First-principles data

Task: estimate the r²SCAN+U result for Cs2PuO4 (I4/mmm).
Answer: volume 20 Å³/atom